formula & symmetry & case & functional & remark & result \\
\hline
homogeneous gas reaction in which CuCl oxidatively adds CH$_{3}$OH to afford CuH(CH$_{3}$O)Cl & - & - & PW6B95-D3(BJ) on a saddle from the learned potential OrbMol-v2 & not checked against measurements; DFT didn't confirm this saddle & singlet TS electronic energy with respect to the isolated reactants 124.3 kJ mol⁻¹ \\
InGaZnO$_{4}$ quenched into the amorphous state at 270 K ps⁻¹ & - & O atom (bonded to 2 In and 1 Ga at 1.88 to 2.24 Å), defect-free quenched configuration #1 & r2SCAN with semicore states & such values missed their lab check; a learned potential made the glass; the sign means little, as η is near 1 & ¹⁷O NMR quadrupolar coupling parameter C_Q -2.82 MHz \\
non-crystalline TiO$_{2}$ with 4.1 surface OH groups per square nanometer & - & reaction C5H13O2Si* + H* → C3H8 + C2H6O2Si* at a full inhibitor layer of trimethoxy(propyl)silane (bound by Si(nPr)(OMe)3 + H* → SiC5H13O2* + CH4O; 2.0 per nm²), supercell area of 1.46 nm² & r2SCAN+rVV10 & this method missed its lab check on layers' densities and losses; a higher saddle may lie on the way; one patch of a glass that a learned potential made; other bonds change too & activation energy E$_{a}$ 1.93 eV \\
As–Bi pair (neutral atoms, isolated) & - & lab energies for Bi on stationary As, classical scattering off the repulsive wall of the lowest electronic state found & scalar-relativistic r2SCAN & not checked against measurements & stopping cross section due to elastic nuclear collisions at 379 eV 757 eV Å²; stopping cross section due to elastic nuclear collisions at 1137 eV 1470 eV Å²; stopping cross section due to elastic nuclear collisions at 3789 eV 2800 eV Å²; stopping cross section due to elastic nuclear collisions at 11368 eV 4590 eV Å² \\
chd adsorbed on Si-terminated tetragonal MoSi2(112) & - & chd: 1,3-cyclohexadiene & r2SCAN+rVV10//rev-vdW-DF2 & the same calculation in rev-vdW-DF2 missed its lab check & E$_{ads}$ (negative if bound) -2.14 eV; formation energy referenced to gas-phase CH$_{4}$ and H$_{2}$ 5.26 eV \\
cubic Sc2O3 & Ia-3 & B migration by the vacancy mechanism, path: the lowest for long-range travel, on Sc's site, paired with a vacancy of Sc, charge -3 & DFT-r2SCAN & a rival form or path lies close; not checked against measurements & lowest eigenvalue of the saddle-point elastic dipole tensor relative to the orientation-averaged ground state (positive for lattice expansion) -9.7 eV; intermediate principal value of the saddle-point elastic dipole tensor relative to the orientation-averaged ground state (positive = expansive) -3.7 eV; highest principal value of the activation elastic dipole tensor (saddle point minus orientation-averaged ground state, positive for expansion) 10.7 eV \\
HfO$_{2}$ in the polar orthorhombic Pca2_1 structure doped with Si at 6.25% of cation sites and containing uncompensated O vacancies at 3.12% of O sites & - & 0 GPa, one Hf$_{30}$Si$_{2}$O$_{62}$ quasirandom supercell, spatially uniform +P to −P switching, tetragonal pathway & DFT-r2SCAN & not checked against measurements; the tetragonal structure is distorted & switching barrier E$_{b}$ 58.1 meV per formula unit; reaction energy of polarization switching, E$_{final}$ − E$_{initial}$, without dopant rearrangement 43.6 meV per formula unit; half the switched polarization along c 44.2 μC/cm² \\
reactant complex of the gas-phase protolysis Si(CH3)3(N(CH3)2) + HCOOH → Si(CH3)3(OCHO) + HN(CH3)2 & - & S = 0 & ωB97M-V//ωB97X-D3(BJ) & not checked against measurements & 298 K enthalpy referenced to the isolated reactants -48.2 kJ mol⁻¹ \\
the reaction 3 Ir(C2H4)2Cp(g) + 5 SiH3N(CH3)2(g) → Ir3Si5(s) + 3 CpH(g) + 17/2 C2H4(g) + 5 HCN(g) + 27/2 H2(g) & - & - & ωB97M(2) with measured sublimation enthalpies and rev-vdW-DF2's formation energy of the solid & the same calculation in ωB97M-V missed its lab check & Δ$_{r}$H(298 K) 8.25 eV \\
clean (110) facet of W & - & reaction Hf(NEtMe)4 → Hf(NEtMe)3* + NEtMe* (Hf(NEtMe)4 = tetrakis(ethylmethylamido)hafnium), A = 1.13 nm², P = 10 Pa & transition-state theory on r2SCAN+rVV10 & this method missed its lab check on sticking probabilities; crowded by its periodic images; with estimated vibrations & log10 A (s⁻¹), reaction from the adsorbed state, 250 °C 13.1; log k (base 10, k in s⁻¹) for the surface reaction from the adsorbed state at 250 °C 7.5 \\
Ag & Fm$\bar{3}$m, No. 225 & suspended 1.31 nm diameter [111]-oriented nanowire, 55 atoms/cell, 300 K, I ∥ wire axis & DFT-r2SCAN & not checked against measurements; the k-mesh may miscount a channel & ballistic conductance G$_{b}$ with E$_{F}$ shifted by -0.2 eV 9.37 G₀; ballistic conductance G$_{b}$ with E$_{F}$ shifted by -0.1 eV 8.80 G₀; ballistic conductance G$_{b}$ with E$_{F}$ shifted by +0.1 eV 10.3 G₀; ballistic conductance G$_{b}$ with E$_{F}$ shifted by +0.2 eV 9.49 G₀ \\
wurtzite AlN & - & vacancy on the Al sublattice adjacent to H in an interstitial position, charge 0, spin 1, about Cs symmetry, nucleus: Al with 4 N at 1.87 to 1.89 Å, 1.87 Å from the atom with the most spin, mean of 2 alike, the lower in isotropic coupling's size of 2 such & DD-PBE0 on HSE06 geometries & - & ²⁷Al C$_{Q}$ 2.60 MHz; ∫(ρ↑ − ρ↓) dV over the atom's Voronoi cell -0.002 electrons \\
CH$_{2}$C(O)CHC(CH)O* → CH$_{2}$C(O)CHC(C)O* + H* on Ru(10$\bar{1}$1) & - & - & harmonic transition-state theory on rev-vdW-DF2 & this method missed its lab check on barriers & log10 k$_{fwd}$ (s⁻¹) at 200 °C 9.4; log10 k$_{fwd}$ (s⁻¹) at 300 °C 10.2; log10 k$_{fwd}$ (s⁻¹) at 400 °C 10.7; 300 °C reverse rate constant per site at unit coverages, log10(k/s⁻¹) 5.6 \\
bare alpha-Al$_{2}$O$_{3}$ (0001) & - & F atom (bonded to C; F-C 1.33 Å; one of 3 alike) of intact adsorbed hexafluorobutadiene, surface concentration Γ = 0.73 nm⁻² & r2SCAN ΔSCF on r2SCAN+rVV10 geometries & not checked against measurements & ΔBE(F 1s) vs. F bonded to C at 1.31 Å in C$_{4}$F$_{6}$(g) -2.49 eV; initial-state part of the F 1s shift (relative to F bonded to C in gaseous C4F6, 1.31 Å from its heavy neighbour) -1.49 eV; final-state (screening) part of the F 1s shift (relative to F bonded to C in gaseous C4F6, 1.31 Å from its heavy neighbour) -1.00 eV \\
amorphous SiO$_{2}$ surface carrying 4.1 × 10¹⁴ OH/cm² & - & band of the symmetric C-H stretch of CH3 bonded to Si (2 modes per cell) at the reacting site before the step O-H* + O-SiMe2(NMe2)* → (O)2SiMe2* + HNMe2 (earlier: SiMe2(NMe2)2 binds at O-H and loses NMe2 as HNMe2), simulation cell of 1.5 nm² & DFT-PBEsol & such values missed their lab check in r2SCAN+rVV10; one small patch, and a learned potential made the glass & mean harmonic wavenumber weighted by IR intensity 2954 cm-1 \\
gaseous AlMe(OMe) & - & name: methoxo(methyl)aluminium & ωB97M-V without VV10//ωB97X-D3(BJ) & - & electric dipole moment 0.57 D \\